[r2SCAN+rVV10] C18H8F2S2 (P21/c): NN C–H separation = 1.08 Å, NN C–F separation = 1.35 Å, smallest carbon–carbon separation d_min = 1.38 Å, NN C–S separation = 1.74 Å
[r2SCAN+rVV10 shifted to the HSE06 gap] As1 Cu1 K2 (Cmcm, orthorhombic): calculated energy difference ΔE (absorption onset minus band gap) = 0.40 eV, lowest photon energy with direct absorption coefficient α_dir ≥ 10 μm⁻¹ = 2.59 eV, α_direct at λ = 589 nm = 0.39 per μm, ideal solar conversion efficiency of a 0.5 micron thick PV cell without phonon-assisted absorption = 15.6 %